First-principles data

1. bare Mo(110), inhibitor layer of 2,2,6,6-tetramethyl-3,5-heptanedione (enol) (bound by Hthd → C11H19O2* + ½ H2), 1.54 nm² cell: RPBE//r2SCAN+rVV10 (remark: r2SCAN+rVV10 missed its lab check on layers' densities and losses) reaction energy per added molecule (from 0 to 0.7 per nm²) -0.70 eV, reaction energy per added molecule (from 0.7 to 1.3 per nm²) -0.38 eV, reaction energy per added molecule (from 1.3 to 2 per nm²) 2.07 eV
2. bare Cu(111) substrate, ordered monolayer of the phosphonic acid C6H7O3P (R-PO(OH)2 → RPO3H* + ½ H2, R = phenyl): r2SCAN+rVV10 on rev-vdW-DF2 geometries (remark: not checked against measurements; a small difference, which magnifies errors) reaction energy per added molecule (on going from 3.64 to 4.55 per nm², negative if favourable) -2.1 eV, reaction energy per added molecule (on going from 4.55 to 5.21 per nm², negative if favourable) 1.4 eV
3. amorphous SiO2 with 4.1 OH per nm², inhibitor layer of 1,3-dimethylimidazol-2-ylidene (bound by IMe + H* → C5H9N2*), 1.45 nm² cell: rev-vdW-DF2//r2SCAN+rVV10 (remark: r2SCAN+rVV10 missed its lab check on layers' densities and losses; one more molecule would fit; one patch of a glass that a learned potential made; the slab has a lower form) reaction energy per added molecule (from 0 to 0.7 per nm²) -2.24 eV, reaction energy per added molecule (from 0.7 to 1.4 per nm²) -1.55 eV
4. hydroxylated α-Al2O3(0001) surface with 15.3 bridging OH groups per nm², ordered monolayer of the silanetriol C6H8O3Si (O-H* + R-Si(OH)3 → O-Si(OH)2R* + H2O, R = phenyl): r2SCAN+rVV10 on rev-vdW-DF2 geometries (remark: not checked against measurements; the silanes aren't cross-linked; a small difference, which magnifies errors) reaction energy per added molecule (on going from 3.41 to 5.11 per nm², negative if favourable) 1.9 eV
5. bare Ru(0001), inhibitor layer of HCOOH (bound by HCOOH → CHO2* + ½ H2), 1.57 nm² cell: r2SCAN+rVV10 (remark: this method missed its lab check on layers' densities and losses) reaction energy per added molecule (from 5.1 to 6.3 per nm²) -1.67 eV, reaction energy per added molecule (from 6.3 to 7 per nm²) -1.69 eV, reaction energy per added molecule (from 7 to 7.6 per nm²) -1.35 eV, reaction energy per added molecule (from 7.6 to 8.3 per nm²) -0.14 eV
6. bare W(110), inhibitor layer of methanethiol (bound by MeSH → CH3S* + ½ H2), 1.48 nm² cell: r2SCAN+rVV10 (remark: this method missed its lab check on layers' densities and losses; its electronic state is in doubt) reaction energy per added molecule (from 4.7 to 6.1 per nm²) -1.93 eV, reaction energy per added molecule (from 6.1 to 6.7 per nm²) -1.30 eV, reaction energy per added molecule (from 6.7 to 7.4 per nm²) -1.37 eV, reaction energy per added molecule (from 7.4 to 8.1 per nm²) -0.76 eV, reaction energy per added molecule (from 8.1 to 8.8 per nm²) -0.11 eV
7. amorphous TiO2 surface bearing 4.1 OH groups per nm², inhibitor layer of trimethoxy(propyl)silane (bound by Si(nPr)(OMe)3 + H* → SiC5H13O2* + CH4O), surface cell area 1.46 nm²: rev-vdW-DF2//r2SCAN+rVV10 (remark: r2SCAN+rVV10 missed its lab check on layers' densities and losses; one patch of a glass that a learned potential made; sensitive to the site) reaction energy per added molecule (from 0 to 0.7 per nm²) -1.06 eV, reaction energy per added molecule (from 0.7 to 1.4 per nm²) -0.78 eV, reaction energy per added molecule (from 1.4 to 2 per nm²) -0.53 eV, reaction energy per added molecule (from 2 to 2.7 per nm²) -0.19 eV
8. bare monoclinic HfO2(001), ordered monolayer of the carboxylic acid C7H6O2 (R-COOH → RCOO* + H*, R = phenyl, H* on a surface anion): r2SCAN+rVV10 on rev-vdW-DF2 geometries (remark: not checked against measurements; a small difference, which magnifies errors; at one density or more, includes a rearrangement of the surface) reaction energy per added molecule (on going from 2.53 to 3.79 per nm², negative if favourable) -2.5 eV
9. a-Si3N4 with 4.3 NH2/nm² and 4.3 NH/nm², inhibitor layer of (3-aminopropyl)triethoxysilane (bound by APTES → SiC9H22NO3* + H*, opening a bond of the surface), surface cell area 1.16 nm²: optB88-vdW//r2SCAN+rVV10 (remark: r2SCAN+rVV10 missed its lab check on layers' densities and losses; one patch of a glass that a learned potential made; sensitive to the site; the slab has a lower form; this layer may not form) reaction energy per added molecule (from 0 to 0.9 per nm²) -1.68 eV, reaction energy per added molecule (from 0.9 to 1.7 per nm²) -2.07 eV, reaction energy per added molecule (from 1.7 to 2.6 per nm²) -1.31 eV
10. Cu2O(100) with 5.6×10¹⁴ cm⁻² bridging OH (copper native oxide model), inhibitor layer of butylphosphonic acid (bound by BuPO3H2 + OH* → PC4H10O3* + H2O), surface cell area 1.43 nm²: HSE06-D3(BJ)//r2SCAN+rVV10 (remark: r2SCAN+rVV10 missed its lab check on layers' densities and losses) reaction energy per added molecule (from 4.2 to 4.9 per nm²) -0.18 eV, reaction energy per added molecule (from 4.9 to 5.6 per nm²) -1.07 eV
11. pristine m-WO3(001), ordered monolayer of the thiol C2H6S (R-SH → RS* + H*, R = ethyl, H* on a surface anion): rev-vdW-DF2 (remark: not checked against measurements; a small difference, which magnifies errors; at one density or more, protons moved, so the layer isn't quite the equation's product) reaction energy per added molecule (on going from 1.84 to 3.69 per nm², negative if favourable) -1.1 eV